DFT results

HSE06 run on α-GaN, Ge–vacancy defect pair (GeGa–VN), charge +1, spin 1/2, about C3v symmetry, nucleus: N with 4 Ga at 1.94 to 1.96 Å, 4.56 Å from the atom with the most spin, mean of 6 alike finished: ¹⁴N HFC principal value A_ii (lowest in magnitude) = 0.81 MHz, principal component of A(¹⁴N) with the second-largest magnitude = 0.84 MHz, largest-magnitude principal value of the ¹⁴N hyperfine tensor = 1.44 MHz, core contribution to A_iso(¹⁴N) = -0.17 MHz
HSE06 run on wurtzite AlN, Li–O defect pair (LiAl–ON), charge +1, spin 1, about Cs symmetry, nucleus: N with 4 Al at 1.88 to 1.90 Å, 2.93 Å from the atom with the most spin, mean of 2 alike finished: ¹⁴N HFC principal value A_ii (lowest in magnitude) = 0.11 MHz, principal component of A(¹⁴N) with the second-largest magnitude = 0.12 MHz, largest-magnitude principal value of the ¹⁴N hyperfine tensor = 3.67 MHz, core contribution to A_iso(¹⁴N) = -1.10 MHz
HSE06 run on h-BN, Be–Si defect pair (BeB–SiB), at the measured lattice, charge -1, spin 1/2, about C1 symmetry, nucleus: N with 3 B at 1.44 to 1.45 Å, 3.78 Å from the atom with the most spin (remark: this charge is never the stable one) finished: ¹⁴N HFC principal value A_ii (lowest in magnitude) = 1.97 MHz, principal component of A(¹⁴N) with the second-largest magnitude = 2.03 MHz, largest-magnitude principal value of the ¹⁴N hyperfine tensor = 3.23 MHz, core contribution to A_iso(¹⁴N) = -0.24 MHz